Calculated properties

Within MACE-MPA-0 (machine-learned potential), a neutral Rh vacancy (site 2 of 2) in Rh3IrO8 in C2/m (24-atom cell, from the pure elements) is found to have a defect formation energy of 4.15 eV.

Within PET-OMat-S (machine-learned potential), a neutral Ni vacancy (VNi) in NiFe in R-3m (32-site supercell, μ_Fe at the Fe-rich limit) is found to have a defect formation energy of 1.90 eV.

Within DFT-PBE, a neutral Se-on-Cu antisite defect (SeCu) in marcasite-type copper diselenide (24-site supercell, μ_Se at the Se-rich limit) (remark: doubtful: it includes the strain energy of another functional's geometry) is found to have a defect formation energy of 1.80 eV.

A neutral Mg vacancy (6-fold site) in Mg2Ti3O8 in P63mc (26-atom cell, from the pure elements) was studied in DFT-PBE (remark: doubtful: it includes the strain energy of another functional's geometry), where its defect formation energy equals 9.31 eV.

A neutral S vacancy (VS) (site 1 of 2) in ordered PbS0.8Se0.2 in C2/m (30-atom supercell, referenced to the pure elements) was studied in PET-OMAD-S (machine-learned potential), where its defect formation energy equals 2.09 eV.

Within SevenNet-0 (machine-learned potential), a neutral Co vacancy (VCo) (next to 6 Co, 1 Ge and 6 Si) in ordered CoGe0.25Si0.75 in R3 (32-atom supercell, referenced to the pure elements) is found to have a defect formation energy of 1.13 eV.

A neutral Y vacancy (VY) in YSc4N5 in I4/mmm (50-atom supercell, referenced to the pure elements) was studied in MACE-MPA-0 (machine-learned potential), where its defect formation energy equals 7.10 eV.

Within RPBE, a neutral Ge vacancy (VGe) in ordered Ge0.5Si0.5O2 in P2_12_12 (24-atom supercell, referenced to the pure elements) (remark: doubtful: it includes the strain energy of another functional's geometry) is found to have a defect formation energy of 8.62 eV.

A neutral N vacancy (site 3 of 6) in In2Ga3AlN6 in P3m1 (48-atom cell, from the pure elements) was studied in optB88-vdW (remark: doubtful: it includes the strain energy of another functional's geometry), where its defect formation energy equals 2.93 eV.

Within PET-OMat-S (machine-learned potential), a neutral O vacancy (VO) in beryllia in P4_2/mnm (32-site supercell, μ_Be at the Be-rich limit) is found to have a defect formation energy of 1.82 eV.

Within DFT-PBEsol, the neutral Li interstitial (Li_i) in Ba2Ag2CS in P-6m2 (24-atom supercell, referenced to the pure elements) is found to have a defect formation energy of 1.42 eV.

Within SevenNet-l3i5 (machine-learned potential), a neutral Co interstitial in fluorite-type CoSi2 in Fm-3m (24-atom cell, Si-rich) is found to have a defect formation energy of 1.33 eV.

A neutral Te vacancy (VTe) (site 2 of 3) in tsumoite (bismuth monotelluride) (36-site supercell, μ_Bi at the Bi-rich limit) was studied in PBE+D3 (remark: doubtful: it includes the strain energy of another functional's geometry), where its defect formation energy equals 1.43 eV.

A neutral Si-on-C antisite (site 4 of 5) in Si6C5Ge in P1 (24-atom cell, from the pure elements) was studied in DFT-PBEsol, where its defect formation energy equals 3.53 eV.

Within rSCAN, a neutral Mo vacancy (VMo) (site 2 of 2) in SnMoS2Se2 in P3m1 (36-atom supercell, referenced to the pure elements) (remark: doubtful: it includes the strain energy of another functional's geometry) is found to have a defect formation energy of 4.77 eV.

A neutral Si vacancy (VSi) (next to 3 Ge and 1 Si) in ordered Ge0.25Si0.75 in R-3m (32-site supercell, μ_Ge at the Ge-rich limit) was studied in MS2 (remark: doubtful: it includes the strain energy of another functional's geometry), where its defect formation energy equals 3.09 eV.

A neutral Si vacancy (VSi) in tetragonal tungsten silicide in I4/mmm (biaxially strained by -3.6% in the (001) plane, supercell of 27 atoms, tungsten-rich) was studied in DFT-PBEsol, where its defect formation energy equals 1.35 eV.

A neutral Ni vacancy (VNi) in nickel monosilicide in Pmmn (32-site supercell, μ_Si at the Si-rich limit) was studied in DFT (r2SCAN), where its defect formation energy equals 1.01 eV.

Within PET-OMAD-S (machine-learned potential), a neutral Se self-interstitial (Se_i) in palladium diselenide in Pbca (24-site supercell, μ_Se at the Se-rich limit) (remark: doubtful: it includes the strain energy of another functional's geometry) is found to have a defect formation energy of 2.64 eV.

Within LAK, a neutral Se-on-Sn antisite defect (SeSn) (next to 6 Se) in ordered SnS0.5Se1.5 in P3m1 (24-atom supercell, referenced to the pure elements) (remark: doubtful: it includes the strain energy of another functional's geometry) is found to have a defect formation energy of 2.06 eV.

Within PET-OMat-S (machine-learned potential), a neutral Sn vacancy (VSn) (next to 4 S and 2 Se) in a sheet of SnSSe (27-atom supercell, referenced to the pure elements) is found to have a defect formation energy of 3.17 eV.

Within DFT (LDA), a neutral Ga vacancy (VGa) (site 1 of 2) in ordered In0.125Ga0.625Al0.25N in I-4m2 (32-atom supercell, referenced to the pure elements) (remark: doubtful: it includes the strain energy of another functional's geometry) is found to have a defect formation energy of 7.79 eV.

Within MACE-MPA-0 (machine-learned potential), a neutral Se-on-Bi antisite in NaBiSe2 in R3m (32-atom cell, from the pure elements) is found to have a defect formation energy of 1.45 eV.

A neutral S vacancy (VS) (site 4 of 4) in ordered Mo0.25W0.75S2 in Imm2 (24-atom supercell, referenced to the pure elements) was studied in PET-OMat-S+D3(BJ) (machine-learned potential), where its defect formation energy equals 3.52 eV.